- Au$_5$Si$_3$ (space group Cmmm, #65): r²SCAN crystallographic density D$_x$ 11.82 g/cm3, energy relative to competing phases 71 meV per atom, cohesive energy 3.81 eV/atom, D(E$_F$) 0.24 per eV per atom
- Cs$_2$PbGe (space group I$\bar{4}$c2, #120): r²SCAN crystallographic density D$_x$ 5.11 g/cm3, energy relative to competing phases 22 meV per atom, cohesive energy 2.36 eV/atom
- Pd2I3Br (space group P-1): r²SCAN crystallographic density D$_x$ 5.69 g/cm3, energy relative to competing phases 1 meV per atom, cohesive energy 2.55 eV/atom
- AlB2-type ThSi$_2$: r²SCAN crystallographic density D$_x$ 7.81 g/cm3, cohesive energy 5.71 eV/atom, D(E$_F$) 0.428 per eV per atom; vs expt.: density 7.78 g/cm³ (β, hexagonal, theoretical (X-ray) density)
- Nb$_6$AlSn (space group Pm$\bar{3}$, #200): GGA-PBEsol crystallographic density D$_x$ 8.29 g/cm3, energy relative to competing phases 23 meV per atom, D(E$_F$) 1.58 per eV per atom
- Cu$_2$InAlSe$_4$ (space group I$\bar{4}$, #82): r²SCAN crystallographic density D$_x$ 5.27 g/cm3, energy relative to competing phases 4 meV per atom, cohesive energy 3.64 eV/atom
- Ca$_3$OsN$_3$ (space group Cmcm, #63): r²SCAN crystallographic density D$_x$ 5.35 g/cm3, energy relative to competing phases -72 meV per atom, cohesive energy 4.98 eV/atom, D(E$_F$) 0.24 per eV per atom
- Cs$_2$TlInSb$_2$ (space group C2/c, #15): r2SCAN+rVV10 crystallographic density D$_x$ 5.70 g/cm3, energy relative to competing phases -5 meV per atom, cohesive energy 2.50 eV/atom
- NaScTiO4 (space group Pnma): r²SCAN crystallographic density D$_x$ 3.88 g/cm3, energy relative to competing phases 13 meV per atom, cohesive energy 6.26 eV/atom
- Li$_2$GaB$_2$ (space group R$\bar{3}$m, #166): r2SCAN+rVV10 crystallographic density D$_x$ 2.87 g/cm3, cohesive energy 3.93 eV/atom, D(E$_F$) 0.221 per eV per atom
- Mg$_7$Be$_5$Si$_6$O$_{24}$ (space group P1, #1): r²SCAN crystallographic density D$_x$ 2.83 g/cm3, energy relative to competing phases 42 meV per atom, cohesive energy 6.02 eV/atom
- Li$_2$W$_4$O$_8$I$_3$Br$_7$ (space group P$\bar{1}$, #2): r2SCAN+rVV10 crystallographic density D$_x$ 5.48 g/cm3, energy relative to competing phases 10 meV per atom, cohesive energy 4.61 eV/atom
- La6MgCo2 (space group Immm): r²SCAN crystallographic density D$_x$ 6.13 g/cm3, energy relative to competing phases 33 meV per atom, cohesive energy 3.90 eV/atom, D(E$_F$) 1.13 per eV per atom
- TiGe$_2$O$_6$ (space group C2/c, #15): r²SCAN crystallographic density D$_x$ 4.15 g/cm3, energy relative to competing phases 51 meV per atom, cohesive energy 5.55 eV/atom
- CoAl2BO6 (space group Pnma), no spin: r2SCAN+U crystallographic density D$_x$ 4.42 g/cm3
- SrCuP$_3$ (space group P2$_1$2$_1$2$_1$, #19): r²SCAN crystallographic density D$_x$ 4.11 g/cm3, energy relative to competing phases 46 meV per atom, cohesive energy 3.80 eV/atom
- AgCu$_2$Sc$_3$TeSe$_5$ (space group P31m, #157): r²SCAN crystallographic density D$_x$ 5.42 g/cm3, energy relative to competing phases 107 meV per atom, cohesive energy 4.30 eV/atom
- W$_2$SiTeSe$_5$ (space group P2, #3): r2SCAN+rVV10 crystallographic density D$_x$ 6.28 g/cm3, energy relative to competing phases 59 meV per atom, cohesive energy 4.63 eV/atom
- Mg$_3$Nb$_2$N$_5$ (space group C2/m, #12): r²SCAN crystallographic density D$_x$ 5.29 g/cm3, energy relative to competing phases 47 meV per atom, cohesive energy 5.42 eV/atom, D(E$_F$) 0.14 per eV per atom
- Co2Ni (space group I4/mmm): r²SCAN crystallographic density D$_x$ 9.14 g/cm3, energy relative to competing phases 28 meV per atom, cohesive energy 4.67 eV/atom, D(E$_F$) 0.77 per eV per atom
- LaGeSbO$_6$ (space group P312, #149): r²SCAN crystallographic density D$_x$ 5.97 g/cm3, energy relative to competing phases -37 meV per atom, cohesive energy 5.41 eV/atom
- MgNb$_2$B$_6$ (space group P6/mmm, #191): r²SCAN crystallographic density D$_x$ 5.53 g/cm3, cohesive energy 6.38 eV/atom, D(E$_F$) 0.164 per eV per atom
- LiCaMg$_4$Pd (space group Cmcm, #63): GGA-PBEsol crystallographic density D$_x$ 2.70 g/cm3, energy relative to competing phases 28 meV per atom, D(E$_F$) 0.54 per eV per atom
- alpha-KrF$_2$: r2SCAN+rVV10 crystallographic density D$_x$ 3.84 g/cm3, energy relative to competing phases -49 meV per atom, cohesive energy 0.75 eV/atom; vs expt.: KrF2 (solid): density 3.22 g/cm³
- Cu2CdSnSe3S (space group Cm): r²SCAN crystallographic density D$_x$ 5.51 g/cm3, energy relative to competing phases 13 meV per atom, cohesive energy 3.30 eV/atom
- Mg$_3$B$_4$F$_2$ (space group P$\bar{3}$m1, #164): vdW-DF3-opt2 crystallographic density D$_x$ 2.74 g/cm3, D(E$_F$) 0.173 per eV per atom
- CsMgBi (space group P2$_1$3, #198): r²SCAN crystallographic density D$_x$ 4.78 g/cm3, energy relative to competing phases 151 meV per atom, cohesive energy 2.04 eV/atom
- PaCu$_3$ (space group Pmmn, #59): r²SCAN crystallographic density D$_x$ 10.78 g/cm3, energy relative to competing phases 157 meV per atom, cohesive energy 4.42 eV/atom, D(E$_F$) 0.72 per eV per atom
- Cs(OF2)(PF6) (space group P21/m): r2SCAN+rVV10 crystallographic density D$_x$ 3.21 g/cm3, energy relative to competing phases 37 meV per atom, cohesive energy 3.53 eV/atom
- NO$_2$F (space group Cmcm, #63): r2SCAN+rVV10 crystallographic density D$_x$ 2.08 g/cm3, energy relative to competing phases -138 meV per atom, cohesive energy 3.35 eV/atom; vs expt.: NO2F (solid): density 1.92 g/cm³
- HoCuO3 (space group Pnma): r2SCAN+U crystallographic density D$_x$ 7.61 g/cm3, energy relative to competing phases 107 meV per atom
- Nb4As3Se (space group P-6m2): r2SCAN+rVV10 crystallographic density D$_x$ 8.00 g/cm3, energy relative to competing phases 33 meV per atom, cohesive energy 5.67 eV/atom, D(E$_F$) 0.39 per eV per atom